aqueous [Pb(C6H5O7)(H2O)2]⁻, roughly square pyramidal, singlet, ligand bound by 1 alcohol OH and 2 carboxyl O, protonated at coordinated alcohol O; ligand, in any protonation state: citrate by B3LYP-D4/C-PCM with 12 explicit outer waters => Pb–O(ligand carboxyl) bond distance (mean) 2.484 Å, mean bond length from Pb to the ligand's alcohol OH 2.632 Å, average Pb–OH₂ bond length 2.558 Å, hydrogen-bond number NHB (donor: solute, acceptor: outer waters) 4, total number of HBs accepted from the outer solvating waters 9